Formula & Symmetry & Theory & Mismatch between the filled Rh d states and copper's [eV] \\
\hline
RhTe$_2$ & Pa$\bar{3}$ & r2SCAN+rVV10 & 0.42 \\
LaRhB & P213 & DFT-r2SCAN & 0.23 \\